According to LAK on r2SCAN geometries, an O atom (bonded to 2 Ga and 2 Zn; to 1 Ga and 2 Zn without the defect; 2.93 Å from the defect) at an O vacancy (charge +2; the missing O was bonded to 2 Ga and 1 Zn; nearest metals Zn at 1.8 Å, Ga at 2.2 Å, Ga at 2.3 Å, Zn at 2.9 Å and Zn at 3.4 Å) in amorphous InGaZnO₄ (remark: such values missed their lab check; a learned potential made the glass) has a ¹⁷O C_Q of -2.59 MHz.
According to r2SCAN, an O atom (neighbours Zn at 1.98 Å (which has 4 O), In at 2.09 Å (5 O), In at 2.30 Å (6 O), In at 2.31 Å (5 O); 2.71 Å from the defect) at interstitial H (charge -1; as H on metal; nearest metals In at 1.8 Å, In at 2.6 Å, In at 2.7 Å, In at 3.0 Å and In at 3.1 Å) in a-InZnO (In:Zn = 5:1) (remark: such values missed their lab check; a learned potential made the glass; usually not the lowest form at this charge) has a ¹⁷O C_Q of 3.31 MHz and a quadrupolar asymmetry of 0.22.
According to r2SCAN, an O atom (bonded to 2 In and 2 Zn; 2.98 Å from the defect) at interstitial H (charge -1; as H on metal; nearest metals Zn at 1.7 Å, Zn at 2.1 Å, Ga at 2.5 Å, In at 3.2 Å and Zn at 3.4 Å) in amorphous In-Ga-Zn-O (In:Ga:Zn = 1:3:2) (remark: such values missed their lab check; a learned potential made the glass; usually not the lowest form at this charge) has a ¹⁷O C_Q of -2.45 MHz and a quadrupolar asymmetry of 0.88.
According to LAK on r2SCAN geometries, an O atom (bonded to 1 Ga and 3 Zn at 1.86 to 2.10 Å) in a-GaZnO (Ga:Zn = 1:2) (quenched, defect-free, sample ID 1) (remark: such values missed their lab check; a learned potential made the glass) has a ¹⁷O C_Q of -1.75 MHz.
At the HSE06 on r2SCAN geometries level, an O atom (bonded to 1 In and 2 Zn at 1.85 to 2.11 Å) in amorphous In-Ga-Zn-O (In:Ga:Zn = 2:1:2) (quenched, defect-free, sample ID 4) (remark: such values missed their lab check; a learned potential made the glass) shows a ¹⁷O C_Q of 5.46 MHz.
At the r2SCAN with semicore states level, an O atom (bonded to 3 In and 1 Zn at 2.07 to 2.25 Å) in amorphous In-Ga-Zn-O (In:Ga:Zn = 3:1:2) (quenched, defect-free, sample ID 5) (remark: such values missed their lab check; a learned potential made the glass) shows a ¹⁷O C_Q of -1.80 MHz.
According to r2SCAN, an O atom (bonded to 2 In and 1 Ga; 2.50 Å from the defect) at an O vacancy holding one H (charge +1; as H on metal; the missing O was bonded to 1 In and 2 Ga; nearest metals Ga at 1.8 Å, In at 2.0 Å, Ga at 2.7 Å, Zn at 3.2 Å and In at 3.3 Å) in amorphous In-Ga-Zn-O (In:Ga:Zn = 2:1:1) (remark: such values missed their lab check; a learned potential made the glass; the sign means little, as η is near 1) has a ¹⁷O C_Q of -4.89 MHz and a quadrupolar asymmetry of 1.
According to HSE06 on r2SCAN geometries, an O atom (bonded to 2 Ga and 1 Zn; 3.39 Å from the defect) at an O vacancy (charge +2; the missing O was bonded to 1 In, 1 Ga and 2 Zn; nearest metals Zn at 2.4 Å, In at 2.5 Å, Zn at 2.7 Å, Zn at 2.9 Å and Ga at 3.0 Å) in amorphous In-Ga-Zn-O (In:Ga:Zn = 1:1:2) (remark: such values missed their lab check; a learned potential made the glass; includes a lasting rearrangement of the glass) has a ¹⁷O C_Q of 5.37 MHz.
At the HSE06 on r2SCAN geometries level, an O atom (bonded to 1 In and 3 Zn at 1.98 to 2.17 Å) in amorphous In-Ga-Zn-O (In:Ga:Zn = 5:1:6) (quenched, defect-free, sample ID 2) (remark: such values missed their lab check; a learned potential made the glass) shows a ¹⁷O C_Q of -5.21 MHz.
According to HSE06 on r2SCAN geometries, an O atom (bonded to 1 In and 2 Ga; to 2 In and 2 Ga without the defect; 2.62 Å from the defect) at interstitial H (charge +1; as a hydroxyl; nearest metals Ga at 2.4 Å, In at 2.5 Å, Ga at 2.5 Å, In at 2.5 Å and In at 2.6 Å) in amorphous In-Ga oxide (In:Ga = 3:1) (remark: such values missed their lab check; a learned potential made the glass; the structure isn't a minimum in HSE06) has a ¹⁷O C_Q of 4.93 MHz.
According to r2SCAN, an O atom (bonded to 3 Ga; 2.55 Å from the defect) at interstitial H (charge +1; as a hydroxyl; nearest metals Ga at 2.5 Å, Ga at 2.5 Å, Ga at 2.7 Å, Ga at 2.8 Å and Ga at 3.1 Å) in a-InGaO (In:Ga = 1:5) (remark: such values missed their lab check; a learned potential made the glass) has a ¹⁷O C_Q of 4.99 MHz and a quadrupolar asymmetry of 0.27.
According to HSE06 on r2SCAN geometries, an O atom (bonded to 3 In; 2.41 Å from the defect) at an O vacancy (charge +2; the missing O was bonded to 4 In; nearest metals In at 2.1 Å, In at 2.2 Å, In at 2.3 Å, In at 2.7 Å and In at 3.5 Å) in amorphous In₂O₃ (remark: such values missed their lab check; a learned potential made the glass; the structure isn't a minimum in HSE06; includes a lasting rearrangement of the glass) has a ¹⁷O C_Q of 5.28 MHz.
According to LAK on r2SCAN geometries, an O atom (bonded to 1 Ga and 3 Zn; 2.98 Å from the defect) at an O vacancy (charge 0; the missing O was bonded to 4 Zn; nearest metals Zn at 1.6 Å, Zn at 1.7 Å, Zn at 1.8 Å, Zn at 1.9 Å and Zn at 2.7 Å) in amorphous In-Ga-Zn-O (In:Ga:Zn = 1:3:6) (remark: such values missed their lab check; a learned potential made the glass) has a ¹⁷O C_Q of 2.67 MHz.
At the r2SCAN level, an O atom (bonded to 4 Zn; 2.78 Å from the defect) at an O vacancy holding two H (charge 0; as two H on metals; the missing O was bonded to 2 In and 2 Zn; nearest metals Zn at 1.9 Å, In at 2.1 Å, In at 2.2 Å, Zn at 3.0 Å and Zn at 3.3 Å) in amorphous In-Zn oxide (In:Zn = 1:2) (remark: such values missed their lab check; a learned potential made the glass; the sign means little, as η is near 1) shows a ¹⁷O C_Q of 1.24 MHz and a quadrupolar asymmetry of 1.
At the r2SCAN with semicore states level, an O atom (bonded to 3 In at 2.07 to 2.11 Å) in amorphous In-Ga-Zn-O (In:Ga:Zn = 2:2:1) (quenched, defect-free, sample ID 6) (remark: such values missed their lab check; a learned potential made the glass) shows a ¹⁷O C_Q of 5.15 MHz.
At the HSE06 on r2SCAN geometries level, an O atom (bonded to 3 Ga at 1.88 to 1.92 Å) (the lower in coupling of 2 such) in amorphous Ga₂O₃ (quenched, defect-free, sample ID 2) (remark: such values missed their lab check; a learned potential made the glass) shows a ¹⁷O C_Q of 5.37 MHz.
According to HSE06 on r2SCAN geometries, an O atom (bonded to 1 In and 3 Zn at 1.93 to 2.16 Å) in amorphous In-Ga-Zn-O (In:Ga:Zn = 5:1:3) (quenched, defect-free, sample ID 4) (remark: such values missed their lab check; a learned potential made the glass) has a ¹⁷O C_Q of -2.38 MHz.
At the HSE06 on r2SCAN geometries level, an O atom (bonded to 2 Ga and 2 Zn at 1.86 to 2.06 Å) in a-GaZnO (Ga:Zn = 1:5) (quenched, defect-free, sample ID 2) (remark: such values missed their lab check; a learned potential made the glass) shows a ¹⁷O C_Q of -2.09 MHz.
At the LAK on r2SCAN geometries level, an O atom (bonded to 1 Ga and 2 Zn; 3.72 Å from the defect) at interstitial H (charge -1; as a hydroxyl; nearest metals Zn at 2.4 Å, Zn at 2.6 Å, Zn at 2.6 Å, Ga at 2.7 Å and In at 2.7 Å) in amorphous In-Ga-Zn oxide (In:Ga:Zn = 1:1:4) (remark: such values missed their lab check; a learned potential made the glass; the structure isn't a minimum in HSE06; it may ionize in a larger cell; metals trap two of the electrons, and in HSE06 such forms are almost never as stable as charge +1) shows a ¹⁷O C_Q of 3.88 MHz.
At the LAK on r2SCAN geometries level, an O atom (bonded to 1 In, 1 Ga and 1 Zn at 1.85 to 2.14 Å) in amorphous In-Ga-Zn-O (In:Ga:Zn = 4:2:3) (quenched, defect-free, sample ID 3) (remark: such values missed their lab check; a learned potential made the glass) shows a ¹⁷O C_Q of 4.14 MHz.
According to HSE06 on r2SCAN geometries, an O atom (bonded to 4 In; 2.54 Å from the defect) at an O vacancy holding two H (charge +2; as one H on metal and a hydroxyl; the missing O was bonded to 3 In and 1 Zn; nearest metals Zn at 1.9 Å, In at 2.2 Å, In at 2.2 Å, In at 2.7 Å and Zn at 3.3 Å) in a-InZnO (In:Zn = 1:1) (remark: such values missed their lab check; a learned potential made the glass; the structure isn't a minimum in HSE06) has a ¹⁷O C_Q of 2.48 MHz.
According to HSE06 on r2SCAN geometries, an O atom (bonded to 4 In at 2.17 to 2.27 Å) in amorphous In-Ga-Zn oxide (In:Ga:Zn = 10:1:1) (defect-free, quenched sample 4) (remark: such values missed their lab check; a learned potential made the glass) has a ¹⁷O C_Q of 3.02 MHz.
According to r2SCAN, an O atom (bonded to 2 In and 1 Zn; 2.73 Å from the defect) at an O vacancy holding two H (charge 0; as two H on metals; the missing O was bonded to 2 In and 2 Zn; nearest metals Zn at 1.9 Å, In at 2.2 Å, Zn at 2.5 Å, In at 2.5 Å and Zn at 3.0 Å) in amorphous In-Ga-Zn oxide (In:Ga:Zn = 3:1:1) (remark: such values missed their lab check; a learned potential made the glass; the sign means little, as η is near 1) has a ¹⁷O C_Q of 3.03 MHz and a quadrupolar asymmetry of 0.93.